| compound | method | remark | result |
|---|---|---|---|
| non-crystalline Hf$_{19.8}$Al$_{16.2}$O$_{64}$ | r2SCAN+rVV10 | a learned potential made the glass; this method failed its lab check; its conductivities tend to be low | Allen-Feldman thermal conductivity (100 K) 0.378 W/(m K); Allen-Feldman thermal conductivity (150 K) 0.559 W/(m K); Allen-Feldman thermal conductivity (200 K) 0.705 W/(m K); Allen-Feldman thermal conductivity (250 K) 0.815 W/(m K); Allen-Feldman thermal conductivity (400 K) 1.00 W/(m K); Allen-Feldman thermal conductivity (500 K) 1.06 W/(m K) |
| B-H-Si-N glass (23 at.% H, 23 at.% Si and 12 at.% N, balance B, density 1.703 g/cm³) | r2SCAN+rVV10 | a learned potential made the glass; this method failed its lab check; its conductivities tend to be low | Allen-Feldman thermal conductivity (100 K) 0.278 W/(m K); Allen-Feldman thermal conductivity (150 K) 0.382 W/(m K); Allen-Feldman thermal conductivity (200 K) 0.451 W/(m K); Allen-Feldman thermal conductivity (250 K) 0.499 W/(m K); Allen-Feldman thermal conductivity (400 K) 0.577 W/(m K); Allen-Feldman thermal conductivity (500 K) 0.603 W/(m K) |
| amorphous P12Ge11As9Se68 | r2SCAN+rVV10 | a learned potential made the glass; this method failed its lab check; its conductivities tend to be low | Allen-Feldman thermal conductivity (100 K) 0.133 W/(m K); Allen-Feldman thermal conductivity (150 K) 0.141 W/(m K); Allen-Feldman thermal conductivity (200 K) 0.144 W/(m K); Allen-Feldman thermal conductivity (250 K) 0.146 W/(m K); Allen-Feldman thermal conductivity (400 K) 0.148 W/(m K); Allen-Feldman thermal conductivity (500 K) 0.148 W/(m K) |
| non-crystalline La$_{23.4}$Si$_{14.3}$Al$_{2}$O$_{47.7}$N$_{12.7}$ | r2SCAN+rVV10 | a learned potential made the glass; this method failed its lab check; its conductivities tend to be low | Allen-Feldman thermal conductivity (600 K) 0.751 W/(m K) |
| non-crystalline Ti$_{23.7}$Pb$_{14.5}$O$_{61.8}$ | r2SCAN+rVV10 | a learned potential made the glass; this method failed its lab check; its conductivities tend to be low | Allen-Feldman thermal conductivity (100 K) 0.322 W/(m K); Allen-Feldman thermal conductivity (150 K) 0.455 W/(m K); Allen-Feldman thermal conductivity (200 K) 0.552 W/(m K); Allen-Feldman thermal conductivity (250 K) 0.621 W/(m K); Allen-Feldman thermal conductivity (400 K) 0.733 W/(m K); Allen-Feldman thermal conductivity (500 K) 0.767 W/(m K) |
| non-crystalline Si$_{0.875}$N$_{0.125}$:H (12 at.% H, ρ = 2.346 g/cm³) | r2SCAN+rVV10 | a learned potential made the glass; this method failed its lab check; its conductivities tend to be low | Allen-Feldman thermal conductivity (600 K) 0.755 W/(m K) |
| an amorphous solid of 38.3% CaO, 18.5% Al2O3, 36.8% SiO2, 6.5% MgO by moles | r2SCAN+rVV10 | a learned potential made the glass; this method failed its lab check; its conductivities tend to be low | Allen-Feldman thermal conductivity (600 K) 1.11 W/(m K) |
| non-crystalline SiC$_{2.13}$N$_{1.217}$ (ρ = 2.348 g/cm³) | r2SCAN+rVV10 | a learned potential made the glass; the alloy has partly unmixed; this method failed its lab check; its conductivities tend to be low | Allen-Feldman thermal conductivity (600 K) 1.54 W/(m K) |
| non-crystalline Hf$_{19.5}$La$_{7.7}$Ta$_{6.4}$O$_{66.4}$ | r2SCAN+rVV10 | a learned potential made the glass; this method failed its lab check; its conductivities tend to be low | Allen-Feldman thermal conductivity (100 K) 0.392 W/(m K); Allen-Feldman thermal conductivity (150 K) 0.532 W/(m K); Allen-Feldman thermal conductivity (200 K) 0.638 W/(m K); Allen-Feldman thermal conductivity (250 K) 0.714 W/(m K); Allen-Feldman thermal conductivity (400 K) 0.837 W/(m K); Allen-Feldman thermal conductivity (500 K) 0.875 W/(m K) |
| non-crystalline Ta$_{15.4}$Nb$_{13.1}$O$_{71.4}$ | r2SCAN+rVV10 | a learned potential made the glass; the cells have voids; this method failed its lab check; its conductivities tend to be low | Allen-Feldman thermal conductivity (600 K) 0.755 W/(m K) |
| amorphous hafnium lanthanum aluminum tantalum oxide (La/(Hf+La+Al+Ta) = 0.26, Al/(Hf+La+Al+Ta) = 0.24, Ta/(Hf+La+Al+Ta) = 0.11) | r2SCAN+rVV10 | a learned potential made the glass; this method failed its lab check; its conductivities tend to be low | Allen-Feldman thermal conductivity (600 K) 0.907 W/(m K) |
| amorphous Si75Y25 oxide | r2SCAN+rVV10 | a learned potential made the glass; this method failed its lab check; its conductivities tend to be low | Allen-Feldman thermal conductivity (100 K) 0.413 W/(m K); Allen-Feldman thermal conductivity (150 K) 0.556 W/(m K); Allen-Feldman thermal conductivity (200 K) 0.654 W/(m K); Allen-Feldman thermal conductivity (250 K) 0.724 W/(m K); Allen-Feldman thermal conductivity (400 K) 0.851 W/(m K); Allen-Feldman thermal conductivity (500 K) 0.897 W/(m K) |
| non-crystalline La$_{2}$O$_{3}$ | r2SCAN+rVV10 | a learned potential made the glass; this method failed its lab check; its conductivities tend to be low | Allen-Feldman thermal conductivity (600 K) 0.792 W/(m K) |
| non-crystalline Hf$_{22}$Ti$_{7.5}$Nb$_{3.3}$O$_{67.2}$ | r2SCAN+rVV10 | a learned potential made the glass; this method failed its lab check; its conductivities tend to be low | Allen-Feldman thermal conductivity (100 K) 0.403 W/(m K); Allen-Feldman thermal conductivity (150 K) 0.565 W/(m K); Allen-Feldman thermal conductivity (200 K) 0.691 W/(m K); Allen-Feldman thermal conductivity (250 K) 0.784 W/(m K); Allen-Feldman thermal conductivity (400 K) 0.938 W/(m K); Allen-Feldman thermal conductivity (500 K) 0.987 W/(m K) |
| amorphous Si42Al34Sr24 oxide | r2SCAN+rVV10 | a learned potential made the glass; this method failed its lab check; its conductivities tend to be low | Allen-Feldman thermal conductivity (600 K) 0.893 W/(m K) |
| non-crystalline Hf$_{30}$La$_{1.7}$Ta$_{1.7}$O$_{66.7}$ | r2SCAN+rVV10 | a learned potential made the glass; this method failed its lab check; its conductivities tend to be low | Allen-Feldman thermal conductivity (600 K) 0.972 W/(m K) |
| non-crystalline arsenic-antimony-selenium-sulfur (13 at.% As, 20 at.% Sb, 56 at.% Se and 11 at.% S) | r2SCAN+rVV10 | a learned potential made the glass; this method failed its lab check; its conductivities tend to be low | Allen-Feldman thermal conductivity (100 K) 0.132 W/(m K); Allen-Feldman thermal conductivity (150 K) 0.139 W/(m K); Allen-Feldman thermal conductivity (200 K) 0.142 W/(m K); Allen-Feldman thermal conductivity (250 K) 0.143 W/(m K); Allen-Feldman thermal conductivity (400 K) 0.145 W/(m K); Allen-Feldman thermal conductivity (500 K) 0.145 W/(m K) |
| non-crystalline ITZO (In:Zn:Sn = 55:24:21) | r2SCAN+rVV10 | a learned potential made the glass; this method failed its lab check; its conductivities tend to be low | Allen-Feldman thermal conductivity (600 K) 0.880 W/(m K) |
| non-crystalline Zr$_{10.7}$Si$_{5.7}$Te$_{17}$O$_{66.7}$ | r2SCAN+rVV10 | a learned potential made the glass; this method failed its lab check; its conductivities tend to be low | Allen-Feldman thermal conductivity (600 K) 0.684 W/(m K) |
| non-crystalline germanium-arsenic-tellurium-selenium (24 at.% Ge, 7 at.% As, 29 at.% Te and 40 at.% Se) | r2SCAN+rVV10 | a learned potential made the glass; this method failed its lab check; its conductivities tend to be low | Allen-Feldman thermal conductivity (100 K) 0.118 W/(m K); Allen-Feldman thermal conductivity (150 K) 0.124 W/(m K); Allen-Feldman thermal conductivity (200 K) 0.126 W/(m K); Allen-Feldman thermal conductivity (250 K) 0.127 W/(m K); Allen-Feldman thermal conductivity (400 K) 0.129 W/(m K); Allen-Feldman thermal conductivity (500 K) 0.129 W/(m K) |
| amorphous Ti91Bi9 oxide | r2SCAN+rVV10 | a learned potential made the glass; this method failed its lab check; its conductivities tend to be low | Allen-Feldman thermal conductivity (600 K) 1.30 W/(m K) |
| amorphous Al39La37Mg24 oxide | r2SCAN+rVV10 | a learned potential made the glass; this method failed its lab check; its conductivities tend to be low | Allen-Feldman thermal conductivity (600 K) 0.999 W/(m K) |
| non-crystalline germanium-silicon-selenium (23 at.% Ge, 6 at.% Si and 71 at.% Se) | r2SCAN+rVV10 | a learned potential made the glass; this method failed its lab check; its conductivities tend to be low | Allen-Feldman thermal conductivity (600 K) 0.139 W/(m K) |
| non-crystalline In$_{37.6}$Si$_{2}$O$_{60.4}$ | r2SCAN+rVV10 | a learned potential made the glass; this method failed its lab check; its conductivities tend to be low | Allen-Feldman thermal conductivity (600 K) 0.847 W/(m K) |
| non-crystalline antimony-tellurium-selenium (10 at.% Sb, 21 at.% Te and 69 at.% Se) | r2SCAN+rVV10 | a learned potential made the glass; this method failed its lab check; its conductivities tend to be low | Allen-Feldman thermal conductivity (600 K) 0.142 W/(m K) |
| amorphous Ge13Sb7Se80 | r2SCAN+rVV10 | a learned potential made the glass; this method failed its lab check; its conductivities tend to be low | Allen-Feldman thermal conductivity (100 K) 0.122 W/(m K); Allen-Feldman thermal conductivity (150 K) 0.128 W/(m K); Allen-Feldman thermal conductivity (200 K) 0.130 W/(m K); Allen-Feldman thermal conductivity (250 K) 0.131 W/(m K); Allen-Feldman thermal conductivity (400 K) 0.132 W/(m K); Allen-Feldman thermal conductivity (500 K) 0.133 W/(m K) |
| amorphous C65H21Si14 at 1.864 g/cm³ | r2SCAN+rVV10 | a learned potential made the glass; this method failed its lab check; its conductivities tend to be low | Allen-Feldman thermal conductivity (600 K) 1.08 W/(m K) |
| non-crystalline In$_{22.6}$Ge$_{9.3}$Zr$_{5.2}$O$_{62.9}$ | r2SCAN+rVV10 | a learned potential made the glass; this method failed its lab check; its conductivities tend to be low | Allen-Feldman thermal conductivity (100 K) 0.428 W/(m K); Allen-Feldman thermal conductivity (150 K) 0.562 W/(m K); Allen-Feldman thermal conductivity (200 K) 0.653 W/(m K); Allen-Feldman thermal conductivity (250 K) 0.715 W/(m K); Allen-Feldman thermal conductivity (400 K) 0.811 W/(m K); Allen-Feldman thermal conductivity (500 K) 0.840 W/(m K) |
| amorphous Sb12Te49Se39 | r2SCAN+rVV10 | a learned potential made the glass; this method failed its lab check; its conductivities tend to be low | Allen-Feldman thermal conductivity (100 K) 0.134 W/(m K); Allen-Feldman thermal conductivity (150 K) 0.139 W/(m K); Allen-Feldman thermal conductivity (200 K) 0.141 W/(m K); Allen-Feldman thermal conductivity (250 K) 0.142 W/(m K); Allen-Feldman thermal conductivity (400 K) 0.143 W/(m K); Allen-Feldman thermal conductivity (500 K) 0.143 W/(m K) |
| non-crystalline indium-selenium-sulfur (8 at.% In, 61 at.% Se and 31 at.% S) | r2SCAN+rVV10 | a learned potential made the glass; this method failed its lab check; its conductivities tend to be low | Allen-Feldman thermal conductivity (600 K) 0.132 W/(m K) |
| non-crystalline germanium-antimony-tellurium-selenium (28 at.% Ge, 19 at.% Sb, 28 at.% Te and 25 at.% Se) | r2SCAN+rVV10 | a learned potential made the glass; this method failed its lab check; its conductivities tend to be low | Allen-Feldman thermal conductivity (100 K) 0.150 W/(m K); Allen-Feldman thermal conductivity (150 K) 0.157 W/(m K); Allen-Feldman thermal conductivity (200 K) 0.160 W/(m K); Allen-Feldman thermal conductivity (250 K) 0.162 W/(m K); Allen-Feldman thermal conductivity (400 K) 0.163 W/(m K); Allen-Feldman thermal conductivity (500 K) 0.163 W/(m K) |
| amorphous Al60Zr40 oxide | r2SCAN+rVV10 | a learned potential made the glass; this method failed its lab check; its conductivities tend to be low | Allen-Feldman thermal conductivity (100 K) 0.476 W/(m K); Allen-Feldman thermal conductivity (150 K) 0.721 W/(m K); Allen-Feldman thermal conductivity (200 K) 0.908 W/(m K); Allen-Feldman thermal conductivity (250 K) 1.05 W/(m K); Allen-Feldman thermal conductivity (400 K) 1.28 W/(m K); Allen-Feldman thermal conductivity (500 K) 1.35 W/(m K) |